{"compound": "Mg10LaPd2", "space_group": "P-1", "system": "neutral Mg-on-Pd antisite, 26-atom cell", "method": "PBEsol", "remark": "doubtful: it relaxed to a cell whose proportions differ from the given one's by over 8%", "D(E) averaged from about 0.4 eV below to about 0.4 eV above E_F [states/eV per atom]": 0.517}